First-principles data

At the r²SCAN+D3(BJ) level, monoclinic HfSnSe2Te2 in Cm shows a bulk modulus K of 26 GPa.

According to SevenNet-l3i5 (machine-learned potential), monoclinic Sr2Au2TiSe5 in C2/m has a bulk modulus K of 53 GPa.